Computed values

Ag4Al in I4/m by r2SCAN-L (remark: doubtful: it includes the strain energy of another functional's geometry) → formation energy per atom 0.0 eV per atom
Al6N5P in R3, no. 146 by HSE06 → average volume per atom 12 Å^3/atom
VMo4Si3 (vanadium molybdenum silicide) in I4/mcm, no. 140, (101) facet, 8.6 Å thick by HSE06 → E_vac − E_F 4.3 eV
Rh2Ge (rhodium germanide), (100) film, ~11 Å thick, outermost Rh replaced by Co by HSEsol (remark: doubtful) → E_vac − E_F 4.4 eV
ordered FeAsSb0.25P0.75 in Cm, no. 8 by HSE06 (remark: doubtful: it includes the strain energy of another functional's geometry) → formation energy per atom 0.0 eV per atom
Ag2CuInS4 (silver copper indium sulfide) in I-4, no. 82, (100) facet, 8.4 Å thick by PET-OMAD-S (machine-learned potential) → specific surface energy 0.4 J/m^2
HfSe5 (hafnium selenide) in Cmcm, no. 63, sheet, layer count 1 by r2SCAN+D3(BJ) → cleavage energy 0.3 J/m^2
NbTaSi3C5 in P3m1, no. 156 by LDA → electronic density of states near the Fermi level (within about 0.4 eV) 0.275 states/eV per atom
Ga2TeS4 in C2/m by rev-vdW-DF2 → harmonic mean of the directional hole effective masses 0.569 m_e, G_H 15.99 GPa, VRH-averaged elastic modulus E 38.70 GPa, Γ-point frequency of the computational cell's topmost phonon branch 385.8 1/cm, Poisson's ratio ν_H in the Hill approximation 0.210
MgTi4O8 (magnesium titanium oxide) in F-43m, no. 216, (001) facet, 12.6 Å thick by HSE06 → theoretical bandgap energy 0.0 eV
Y3Al2 intermetallic in P4/mbm, no. 127, neutral Al-on-Y antisite defect (Al_Y) (6-fold site), yttrium-rich, 30 atoms/cell by PET-OMat-S (machine-learned potential) → defect formation enthalpy ΔH_f 2.1 eV
MgPbSSe(11-20) surface in P-6m2, no. 187, 6.0 Å thick by PBEsol → theoretical bandgap energy 0.5 eV